First-principles data

orthorhombic InSb3S6 (Cmc21, orthorhombic); PET-OMat-S+D3(BJ) (machine-learned potential); min. optical phonon freq. at Γ (imag. as negative): 23.41 cm⁻¹
monoclinic Mo2Re2S5Te3 (Pm, monoclinic), point defect Cl_S (site 4 of 5), 1/10 substitution; rVV10; substitution energy E_sub: 0.70 eV
monoclinic InGaAlP3 (Pm, monoclinic), point defect V_In^{×} (site 1 of 2), 24 atoms per supercell, pure elements as reference; vdW-DF3-opt1 (remark: doubtful: it includes the strain energy of another functional's geometry); energy of formation: 3.73 eV
RuCo4Ni2 (I4mm), (100) surface, 3.8 Å film; r2SCAN meta-GGA; magnetization M: 1.56 Bohr magnetons per atom
rhombohedral Sr3Bi2S4Te2 (R-3m, rhombohedral); r2SCAN+D3(BJ); lattice parameter a: 4.257 Å; unit-cell edge length c: 61.86 Å
MgScSnN3 (Cc), C substituting for N (next to 1 Mg, 2 Sc and 1 Sn), 1 in 24; r2SCAN meta-GGA (remark: doubtful); calculated largest energy gap near the Fermi level: 1.269 eV
hexagonal CaBSi (P-6m2, hexagonal), (11-20) face, 8.8 Å thick film; r2SCAN meta-GGA; calculated energy band gap: 0.00 eV
TiNi2ZnAl4 (I4/mmm), Ta substituting for Ti, 1 in 4; vdW-DF3-opt1; density of states within about 0.4 eV of the Fermi energy: 0.390 states/eV per atom
rhombohedral In3Se (R-3m, rhombohedral), (10-10) face, 6.8 Å thick film; HISS; calculated energy band gap: 0.00 eV
BaAg3In4 (P4/mmm), Al substituting for In, 12.5% Al; r2SCAN meta-GGA; lattice parameter a: 4.717 Å; unit-cell edge length c: 9.094 Å; mean dopant–neighbour distance over the 4 closest atoms: 2.720 Å; volume change per atom: -1.761 %
Y5AgSeS3 (Cm); DFT (PBEsol); density of states within about 0.4 eV of the Fermi energy: 0.486 states/eV per atom; ΔH_mix relative to Y5AgSe4 (C2/m) and Y5AgS4 (C2/m): 1.502 meV per atom
monoclinic W2P3 (C2/m, monoclinic), point defect V_P^{×} (site 1 of 3), 30 atoms per supercell; r2SCAN meta-GGA; density of states within about 0.4 eV of the Fermi energy: 0.390 states/eV per atom
rhombohedral Sc2SnN (R-3m, rhombohedral), (11-20) face, 9.8 Å thick film; r2SCAN meta-GGA; E_surf: 1.48 J/m2
orthorhombic ScMnFeCoC (Pmmm, orthorhombic); vdW-DF; magnetization M: 0.53 Bohr magnetons per atom
tetragonal Ir3Rh5 (P4/mmm, tetragonal), (110) face, 3.8 Å thick film; r2SCAN meta-GGA; density of states within about 0.2 eV of the Fermi energy: 1.912 states/eV per atom
Cd2Zn3S2Te3 (R3m), (11-20) surface, 8.4 Å film; Stillinger-Weber (force field); E_surf: 0.69 J/m2